Q: What does r2SCAN give for the 10 non-hydroxyl O atoms (those within 4 Å of the defect) at interstitial H (charge +1; as a hydroxyl; nearest metals Ga at 2.2 Å, Ga at 2.5 Å, In at 2.7 Å, In at 2.8 Å and Ga at 2.8 Å) in amorphous ternary oxide containing indium and gallium in a mole ratio of 2 to 1 (remark: not checked against measurements; a learned potential made the glass; without the cell's charged background, about 0.2 eV higher per unit of positive charge)?
A: The site-averaged initial-state O 1s CLBE shift relative to the same sites without the defect is 0.10 eV.

Task: estimate the r2SCAN result for the 12 O atoms (those within 4 Å of the defect) at an O vacancy (charge 0; the missing O was bonded to 2 Ga and 1 Zn; nearest metals Ga at 1.5 Å, Ga at 1.6 Å, Zn at 2.2 Å, Zn at 3.6 Å and Zn at 3.6 Å) in amorphous In-Ga-Zn oxide (In:Ga:Zn = 1:4:1) (remark: not checked against measurements; a learned potential made the glass).
Answer: site-averaged initial-state O 1s CLBE shift relative to the same sites without the defect 0.07 eV

Q: What does r2SCAN give for the 11 O atoms (those within 4 Å of the defect) at interstitial H (charge -1; as H on metal; nearest metals In at 1.8 Å, In at 1.9 Å, In at 3.0 Å, In at 3.5 Å and Zn at 3.6 Å) in amorphous ternary oxide containing indium and zinc in a mole ratio of 5 to 1 (remark: not checked against measurements; a learned potential made the glass; usually not the lowest form at this charge; without the cell's charged background, about 0.2 eV higher per unit of positive charge)?
A: The site-averaged initial-state O 1s CLBE shift relative to the same sites without the defect is -0.09 eV.

Task: estimate the r2SCAN result for the 11 O atoms (those within 4 Å of the defect) at an O vacancy (charge +2; the missing O was bonded to 1 In, 1 Ga and 1 Zn; nearest metals In at 2.1 Å, Ga at 2.4 Å, Zn at 2.7 Å, Ga at 3.6 Å and Ga at 3.7 Å) in amorphous InGaZnO4 (cooled at 3 K/ps) (remark: not checked against measurements; a learned potential made the glass; includes a lasting rearrangement of the glass; without the cell's charged background, about 0.2 eV higher per unit of positive charge).
Answer: site-averaged initial-state O 1s CLBE shift relative to the same sites without the defect 0.35 eV

Q: What does r2SCAN give for the 12 O atoms (those within 4 Å of the defect) at interstitial H (charge -1; as H on metal; nearest metals In at 1.8 Å, Ga at 1.9 Å, Zn at 2.5 Å, Zn at 3.2 Å and In at 3.3 Å) in a-InGaZnO (In:Ga:Zn = 2:1:3) (remark: not checked against measurements; a learned potential made the glass; usually not the lowest form at this charge; includes a lasting rearrangement of the glass; without the cell's charged background, about 0.2 eV higher per unit of positive charge)?
A: The site-averaged initial-state O 1s CLBE shift relative to the same sites without the defect is -0.11 eV.

Task: estimate the r2SCAN result for the 11 non-hydroxyl O atoms (those within 4 Å of the defect) at interstitial H (charge +1; as a hydroxyl; nearest metals Ga at 2.4 Å, Ga at 2.5 Å, Ga at 2.6 Å, In at 2.8 Å and Zn at 2.8 Å) in a-InGaZnO (In:Ga:Zn = 2:3:1) (remark: not checked against measurements; a learned potential made the glass; without the cell's charged background, about 0.2 eV higher per unit of positive charge).
Answer: site-averaged initial-state O 1s CLBE shift relative to the same sites without the defect 0.09 eV

Task: estimate the r2SCAN result for the 15 O atoms (those within 4 Å of the defect) at an O vacancy holding one H (charge -1; as H on metal; the missing O was bonded to 3 Ga; nearest metals Ga at 1.6 Å, In at 2.2 Å, Ga at 2.3 Å, Ga at 2.9 Å and Ga at 3.4 Å) in amorphous In-Ga oxide (In:Ga = 1:2) (remark: not checked against measurements; a learned potential made the glass; metals trap two of the electrons, and in HSE06 such forms are almost never as stable as charge +1; without the cell's charged background, about 0.2 eV higher per unit of positive charge).
Answer: site-averaged initial-state O 1s CLBE shift relative to the same sites without the defect -0.22 eV

Q: What does r2SCAN give for the 12 non-hydroxyl O atoms (those within 4 Å of the defect) at interstitial H (charge +1; as a hydroxyl; nearest metals Ga at 2.3 Å, Ga at 2.4 Å, Ga at 2.6 Å, Ga at 3.3 Å and Ga at 3.3 Å) in amorphous ternary oxide containing gallium and zinc in a mole ratio of 2 to 1 (remark: not checked against measurements; a learned potential made the glass; without the cell's charged background, about 0.2 eV higher per unit of positive charge)?
A: The site-averaged initial-state O 1s CLBE shift relative to the same sites without the defect is 0.04 eV.

Task: estimate the r2SCAN result for the 14 non-hydroxyl O atoms (those within 4 Å of the defect) at interstitial H (charge -1; as a hydroxyl; nearest metals Ga at 2.4 Å, Zn at 2.5 Å, Zn at 2.5 Å, Ga at 2.6 Å and Ga at 2.7 Å) in amorphous ternary oxide containing gallium and zinc in a mole ratio of 5 to 1 (remark: not checked against measurements; a learned potential made the glass; metals trap two of the electrons; includes a lasting rearrangement of the glass; without the cell's charged background, about 0.2 eV higher per unit of positive charge).
Answer: site-averaged initial-state O 1s CLBE shift relative to the same sites without the defect 0.04 eV

Q: What does r2SCAN give for the 18 O atoms (those within 4 Å of the defect) at an O vacancy with one H 2.4 Å away (charge -1; as H on metal; the missing O was bonded to 1 Ga and 2 Zn; the metals nearest to the vacant site are Ga at 1.4 Å, Zn at 1.6 Å, Zn at 1.7 Å, Ga at 3.3 Å and Ga at 3.4 Å) in amorphous ternary oxide containing gallium and zinc in a mole ratio of 1 to 1 (remark: not checked against measurements; a learned potential made the glass; metals trap two of the electrons; without the cell's charged background, about 0.2 eV higher per unit of positive charge)?
A: The site-averaged initial-state O 1s CLBE shift relative to the same sites without the defect is -0.21 eV.